H-terminated Si(100)-(2×1) (one H per dimer atom) after addition of 1.7 HF per nm², recoil ejection of H from the surface, kick along the outward normal to the H atom, which has 1 H-Si bond to the surface and is outermost, 1.18 nm² cell at 0 K, one trajectory after a recoil of 3.699 eV
functional: r2SCAN molecular dynamics
rise of the H (at 2.14 fs): 0.53 Å
rise of the H (at 4.97 fs): 1.05 Å
rise of the H (at 9.26 fs): 1.56 Å
rise of the H (at 15.42 fs): 2.06 Å